gas-phase dissociation B(SiMe3)Cl2⁻ → BCl2 + SiMe3⁻ / ωB97M-V//ωB97X-D3(BJ) (remark: not checked against measurements) / dissociation energy (T = 0 K): 3.57 eV
regular Si-O bond near the interface of SiO2 on Si0.5Ge0.5(001) strained to Si, 0.6 Å into the Si0.5Ge0.5 from interface 1, total charge 0, reaction: Si-O + H2 → Si-H + H-O / HSE06 (remark: one path at one site in one model; not checked against measurements) / energy at the top of the minimum-energy path relative to the unreacted neutral site and isolated H2: 2.56 eV / EFS − E(site⁰) − E(H2, gas): 1.81 eV
alpha-quartz silicon(IV) oxide, nearest-neighbor C_{O}–F_{i} pair, lowest-energy configuration for each charge state / HSE06 (remark: the supercell may bias an open shell's anisotropy; not checked against measurements) / algebraically smallest eigenvalue of Pij, the elastic dipole tensor, in the 0 charge state (positive if the crystal expands): 0.5 eV / P2 (q = 0), elastic dipole tensor eigenvalue with P1 ≤ P2 ≤ P3 (positive for expansion): 3.0 eV / largest principal value of the elastic dipole tensor in charge state 0 (positive for lattice expansion): 7.2 eV
CrB-type calcium monosilicide, orientation-averaged, single crystal, diffuse surface scattering (p = 0) / RPBE + a Boltzmann size-effect model (remark: not checked against measurements; its bulk resistivity comes from a calculation that missed its lab check) / resistivity at 295 K for a film thickness of 5 nm: 75.4 μΩ-cm / resistivity at 295 K for a film thickness of 10 nm: 58.8 μΩ-cm / resistivity at 295 K for a film thickness of 20 nm: 49.9 μΩ-cm / resistivity at 295 K for a film thickness of 50 nm: 44.7 μΩ-cm
gaseous Al(Me-amd), name: (N,N'-dimethylacetamidinato)aluminium / ωB97M-V//ωB97X-D3(BJ) (remark: not checked against measurements; the ion is at best metastable; a dipole-bound anion wouldn't show in this basis) / electron affinity E(optimized neutral) − E(optimized anion): -0.45 eV
CH3CH adsorbed on Ru(10-11) / rev-vdW-DF2 (remark: some starts fell apart, so it may be short-lived) / net Bader charge of the adsorbate: -0.36 e / work function shift on adsorption at 1 adsorbate per 0.93 nm²: -0.47 eV / harmonic ν_max of the adsorbate: 3011 1/cm
gas-phase dissociation Se(SMe)2 → Se(SMe) + SMe / PBE0-D3(BJ)//ωB97X-D3(BJ) (remark: not checked against measurements) / ΔE_diss(0 K): 2.11 eV
V_O–S complex near the a-Al2O3/a-In3GaZn2O8 interface, 0.4 Å into the a-In3GaZn2O8 from interface 1 / HISS (remark: one site in one model; one charge is only metastable; the glass itself may hold the carrier; the passivant doesn't stay bonded at the defect; includes a wider rearrangement of the stack; an unsure charge correction; the same calculation in HSE06 missed its lab check) / thermodynamic charge-state transition energy (+4/+3) measured from the valence band top of amorphous In3GaZn2O8: 3.79 eV
thermal AB-cycle ALD of NiSi (A = NiCl2, B = Si2H6) on Ni/Si-terminated NiSi(111), doses: 10 Pa for 2 s then 100 Pa for 10 s, with 5 s purges / a mean-field microkinetic model on RPBE//rev-vdW-DF2 (worse than guessing on published processes) (remark: this model missed its lab check; growth from the precursor alone may be false; some by-products' volatility is assumed; no growth of NiSi; that may be false, as this functional puts deposition too far uphill) / net Ni gain per ALD cycle at a substrate temperature of 100 °C: 0.00 atoms/nm² / net Si gain per ALD cycle at a substrate temperature of 100 °C: 0.00 atoms/nm² / net Ni gain per ALD cycle at a substrate temperature of 200 °C: 0.12 atoms/nm² / net Si gain per ALD cycle at a substrate temperature of 200 °C: 0.049 atoms/nm²
[Bi(CH3N5)(OH)(H2O)5]²⁺ dissolved in water, distorted pentagonal bipyramidal, singlet, ligand bound by 1 ring N, protonated at ring N; ligand, in any protonation state: 5-aminotetrazolate / ωB97M-V/SMD//B3LYP-D4 with no outer waters / Bi–N(ring) WBI: 0.34 / WBI of the Bi–O(hydroxide) bond: 0.66 / lowest Bi–O(H2O) WBI: 0.11 / maximum bismuth–water bond order (Wiberg): 0.24
a free-standing (101) film of 6 cation layers cut from tetragonal (P42/nmc) HfO2, indexed on a 3.6 × 3.6 × 5.2 Å cell, bare, doped with 1 Al for Hf and 1 F for O per 45 Å² cell, dopants in the middle layers / r2SCAN+rVV10 (remark: not checked against measurements; the doped film is only metastable) / shortest interatomic distance between Al and F: 2.66 Å / average bond vector change in regions remote from the dopants: 0.12 Å
gaseous guan, name: the neutral radical of the N,N'-diisopropyl-2-dimethylamidoguanidinato ligand / ωB97M-V//ωB97X-D3(BJ) / N 2p weight in the hole orbital created by vertical ionization: 72 % / H 1s weight in the hole orbital created by vertical ionization: 13 % / C 2p weight in the hole orbital created by vertical ionization: 10 % / r_rms of the orbital vacated on vertical ionisation: 1.8 Å
wurtzite AlN with Zn on 8.33% of the cation sites and Zr on 8.33% of the cation sites, (0001) film at 0% biaxial strain, one quasi-random Al40Zn4Zr4N48 cell / PBEsol (remark: not checked against measurements) / stiffened longitudinal acoustic velocity along c: 9.32 km s⁻¹
α-aluminum(III) oxide (space group R-3c), nearest-neighbor C_{Al}–Cl_{O} pair, charge +2, atom: C with 3 O at 1.29 to 1.30 Å, part of the defect / r²SCAN / C Bader charge q (ground state): 2.31 e
amorphous indium zinc oxide with an atomic In:Zn ratio of 1:5, O atom (bonded to 1 In and 3 Zn; 3.71 Å from the defect) at an O vacancy (charge 0; the missing O was bonded to 3 In; nearest metals In at 1.8 Å, In at 1.9 Å, In at 2.3 Å, Zn at 3.1 Å and Zn at 3.2 Å) / r²SCAN (remark: not checked against measurements; a learned potential made the glass; with the core hole its sign may differ) / initial-state oxygen 1s core-electron binding energy minus its mean value in the film without defects: -0.04 eV / initial-state chemical shift of the O 1s XPS binding energy from the same atom's defect-free value: -0.12 eV
NH2 on the hydroxylated (0001) surface of hexagonal La2O3 carrying 10.0 OH groups per nm², intact molecule, surface coverage 0.83 nm^-2 / RPBE-D3//r2SCAN+rVV10 (remark: not checked against measurements; one of several forms of this termination; the surface is metastable, as it has a lower form) / E_ads (negative for stable adsorption): -0.61 eV
elementary step SiBr2I2* + * → SiBr2I* + I* on Mo3Si(110) with Si termination / rev-vdW-DF2 (remark: the barrier may be too low, as DFT didn't follow the whole path; the saddle is mainly another motion than the bond's breaking) / Si-I bond length in the transition state (breaking bond): 3.63 Å / ν_imag of the transition state (magnitude, slab frozen): 12 1/cm / q_Bader(ads) at the TS: -0.67 e / ZPE(TS) − ZPE(reactant state): 0.00 eV
N at the asymmetric 52.2° grain boundary (3 -4 0)/(2 -11 10) (Σ75) in bcc Mo, lowest arrangement found, 1.34 solute atoms per nm² / r²SCAN / shortest nitrogen-molybdenum distance: 2.03 Å / mean QTAIM charge of the N solute atoms: -1.48 e / mean Voronoi cell volume of solute N: 11.3 Å^3
elemental silicon (Si), nearest-neighbor As_{Si}–N_{i} pair, lowest-energy configuration for each charge state / r²SCAN / algebraically smallest eigenvalue of Pij, the elastic dipole tensor, in the 0 charge state (positive if the crystal expands): 2.1 eV / P2 (q = 0), elastic dipole tensor eigenvalue with P1 ≤ P2 ≤ P3 (positive for expansion): 2.4 eV / largest principal value of the elastic dipole tensor in charge state 0 (positive for lattice expansion): 14.4 eV
(501) symmetric tilt grain boundary with tilt axis [010] in C11b WSi2 / PBEsol (remark: not checked against measurements) / grain boundary energy per unit area: 1.568 J/m^2
Pd2Nb (space group Immm) / r2SCAN + Boltzmann transport (remark: this method missed its lab check) / electrical resistivity due to phonon scattering at 673 K, current along a: 23.4 μΩ-cm / electron-phonon resistivity at 673 K along [010]: 25.1 μΩ-cm / electrical resistivity due to phonon scattering at 673 K, current along c: 48.9 μΩ-cm / directionally averaged electron-phonon resistivity at 673 K: 29.1 μΩ-cm
gas-phase reaction Hf(tBu)4 → Hf(tBu)3 + tBu / PBE0-D3(BJ) / reactant Hf-C distance to the leaving group: 2.238 Å / total Wiberg-Mayer bond order to the leaving ligand: 0.78 / relaxed force constant of the bond that breaks: 167 N/m / sum of Bader atomic charges over the leaving ligand in the reactant: -0.55 e / electronic bond dissociation energy without fragment relaxation: 339 kJ mol⁻¹
B1 MgO with 2 substitutional Be on the Mg sublattice per 16-formula-unit supercell, one quasi-random cell, (001) film at 0% biaxial strain, space group Cm, pseudocubic axes a ≤ b / LDA (remark: the same calculation in PBEsol on the r2SCAN+rVV10 structure missed its lab check) / aa component of the electronic dielectric tensor: 3.14 / ε∞ along b: 3.16 / high-frequency dielectric constant along c: 3.14
amorphous phosphosilicate with a 1:8 phosphorus-to-silicon atom ratio (represented by Si32P4O74), reaction P-O + HCl → P-Cl + H-O of one molecule with one P-O bond, molecule still unreacted next to one typical bond of 1.57 Å, first shell of 4 O around the attacked P and 1 P + 1 Si around the departing O, whose bond angle is 122° / r2SCAN+rVV10 (remark: the glass is a bond-switching model) / Bader charge on P at the site of attack: 3.77 e / Bader charge of the leaving oxygen: -1.59 e / Bader charge on the Cl atom of the molecule: -0.35 e / net Bader charge on the transferring H: 0.34 e